DFT results

r2SCAN meta-GGA gives fluorine incorporated in place of oxygen in a low-density amorphous InGaZnO4 network (mass density 5.53 g/cm³) (at an O site originally bonded to Zn at 2.07 Å, In at 2.09 Å, In at 2.15 Å, Zn at 2.17 Å) (remark: a learned potential made the glass; not checked against measurements; one site in one model; in a larger cell the conduction band may take its electrons; includes a lasting rearrangement of the glass) a (1−/1+) defect level below the bottom of the conduction band of -0.76 eV.

transition-state theory on rev-vdW-DF2//r2SCAN+rVV10 gives the etch step (*O)2Si(OH)2 + H2O(g) + H2O(g) → (*O)Si(OH)3 + *OH + H2O(g) (H2O breaking the Si-O back bond, with a second H2O as the proton's relay; once the site has reacted with 1 H2O) on α-cristobalite SiO2(101) with 4.9 ≡Si-OH per nm² (one OH per surface Si bearing it) (1.63 nm² cell) (remark: r2SCAN+rVV10 missed its lab check on barriers; a higher saddle may lie on the way) a log10 of the kinetic constant in s⁻¹ for the adsorbed molecule passing over the barrier at 25 °C of -8.0, a log10 of the kinetic constant in s⁻¹ for the adsorbed molecule passing over the barrier at 250 °C of 0.5 and a log10 of the kinetic constant in s⁻¹ for the adsorbed molecule passing over the barrier at 600 °C of 4.9.

DD-PBE0 on HSE06 geometries predicts that a Ti substitutional on Hf in monoclinic hafnium(IV) oxide (P21/c) (charge -2, spin 1, about C1 symmetry, nucleus: O with 2 Hf at 1.97 to 2.04 Å and 1 Ti at 2.14 Å, 2.14 Å from the atom with the most spin) has an isotropic hyperfine interaction with the oxygen-17 nucleus of 3.09 MHz, a ¹⁷O anisotropic HFCC A_aniso (A∥ = A_iso + 2A_aniso) of -0.53 MHz, an eQV_zz/h at the ¹⁷O nucleus of 0.51 MHz and a net spin within the atom's Voronoi cell of 0.043 electrons.

rev-vdW-DF2 predicts that the band of the Ge-H stretch of GeH bonded to Ge and two Si (2 modes per cell) at the reacting site after the step Cl* + H* → HCl(g) (with one atom from each of two neighbouring top atoms that aren't dimerised (GeH-Cl and GeH-H); each site atom also has an outer H) on otherwise H-covered Si(001)-2×1 (2.4 nm² cell) (remark: not checked against measurements; the product may have lower forms) has an infrared intensity I⊥ (per cell, field perpendicular to the surface plane) of 50 km/mol.

r2SCAN+rVV10 gives tetrakis(dimethylamido)hafnium adsorbed on a full inhibitor layer of benzaldehyde (bound by benzaldehyde → C7H5O* + ½ H2; 2.5 per nm²) on clean Ru(0001) (1.57 nm² cell) (remark: not checked against measurements) a molecular E_ads, negative for exothermic adsorption of -0.94 eV.

harmonic transition-state theory on optB88-vdW//rev-vdW-DF2 gives SiO(a) → O(a) + Si(a) on the (110) face of molybdenum precovered with silicon at 16.9 atoms/nm² (1.12 nm² cell) (remark: the same calculation in rev-vdW-DF2 missed its lab check on clean surfaces' barriers; the barrier may be too high, as the path starts above the reactants' lowest state) a log10 of the forward rate coefficient in s⁻¹ at 200 °C of 6.5, a log10 of the forward rate coefficient in s⁻¹ at 300 °C of 7.6, a log10 of the forward rate coefficient in s⁻¹ at 400 °C of 8.4 and a base-10 logarithm of the reactive sticking coefficient at 300 °C of 0.0.